Simulation summary

formula  system  method  lowest ω_opt(Γ) (< 0 if imaginary) [cm⁻¹]
A15 Ti3Ir  -1.6% uniaxial strain along [111]  DFT (PBE)  110.1